{"compound": "HfFePdAl", "space_group": "F-43m, #216", "method": "r2SCAN", "number of 5d electrons per hafnium atom in filled states": 3.1, "mean energy of the filled hafnium 5d states measured from the Fermi level [eV]": -2.70, "number of 3d electrons per iron atom in filled states": 6.9, "mean energy of the filled iron 3d states measured from the Fermi level [eV]": -1.49, "number of 4d electrons per palladium atom in filled states": 9.2, "mean energy of the filled palladium 4d states measured from the Fermi level [eV]": -4.26}
{"compound": "YSc3Cu4", "space_group": "P4/mmm, #123", "method": "r2SCAN", "bare conduction-electron plasma energy E_p [eV]": 4.88, "lowest unscreened intraband plasma energy over electric-field directions [eV]": 4.61, "lowest plasmon frequency [eV]": 12.72, "−Re(ε)/Im(ε) at a wavelength of 633 nm": 0.29, "solar absorptance α_s (opaque) [%]": 40, "visible light transmittance of a 10 nm film [%]": 48}
{"compound": "La4Rh", "space_group": "I4_1/amd, #141", "method": "r2SCAN", "bulk modulus K [GPa]": 34}
{"compound": "C7H7N3OS", "space_group": "P-1", "method": "r²SCAN+rVV10", "electron DOS mass m_de [m_0]": 8.9, "conduction-band effective DOS at 300 K [per cm³]": 6.6e+20, "energy of the next conduction band above the lowest one [eV]": 0.17, "effective mass of holes [m_0]": 4.9, "density of states effective mass of holes [m_0]": 6.4, "hole effective density of states (Nv) at 300 K [per cm³]": 4.1e+20}